DFT results

Task: estimate the PBE result for a freestanding sheet of As$_4$Se$_3$S$_3$ (uniaxial Δa/a$_0$ = +1%, with a the shortest lattice vector) (remark: doubtful).
Answer: EA 3.68 eV

Q: What does rSCAN give for a freestanding sheet of TaRhS$_4$?
A: The EA is 5.53 eV.

Task: estimate the PBE result for a freestanding sheet of Zr$_2$S$_3$Se.
Answer: EA 5.26 eV

Task: estimate the PBEsol+U result for a sheet of CdSn3O4 (on the lattice of MgSn3O4) (remark: doubtful).
Answer: EA 4.02 eV

Q: What does PBE give for a freestanding sheet of ScGe$_2$SbS$_5$ (uniaxial Δa/a$_0$ = -2%, with a the shortest lattice vector) (remark: doubtful)?
A: The EA is 5.50 eV.

Q: What does HSE06@PBE give for a sheet of MoS2 (+1.2% biaxial strain in its plane)?
A: The EA is 4.14 eV.

Q: What does PBE give for a sheet of PbO (+2% uniaxial strain along a shortest lattice vector)?
A: The EA is 2.01 eV.

Task: estimate the r2SCAN+SOC result for a freestanding sheet of HfSe$_2$ (hafnium diselenide) (-1% equibiaxial in-plane strain).
Answer: EA 5.45 eV

Q: What does HSE06@PBE give for a freestanding sheet of GaSe (gallium selenide)?
A: The EA is 3.49 eV.

Q: What does r²SCAN give for a freestanding sheet of W$_2$S$_3$Se (remark: doubtful)?
A: The EA is 3.53 eV.

Task: estimate the PBEsol result for a sheet of SnPtS2Se2.
Answer: EA 4.70 eV

Task: estimate the rSCAN result for a freestanding sheet of GeSb$_2$Te$_4$ (GST124) (uniaxial Δa/a$_0$ = +4%, with a the shortest lattice vector) (remark: doubtful).
Answer: EA 4.59 eV

Q: What does LDA give for a freestanding sheet of SnSe (tin selenide)?
A: The EA is 3.77 eV.

Task: estimate the PBEsol+D3 result for a freestanding sheet of Sb$_2$OS$_2$ (antimony oxysulfide) (+1.2% in-plane uniaxial strain perpendicular to the shortest lattice vector).
Answer: EA 3.49 eV

Q: What does HSE06 give for a sheet of MoSeTe (remark: doubtful)?
A: The EA is 3.99 eV.

Q: What does PBEsol give for a freestanding sheet of ScSb$_3$Se$_2$Te$_4$ (+1.2% in-plane uniaxial strain perpendicular to the shortest lattice vector) (remark: doubtful)?
A: The EA is 4.19 eV.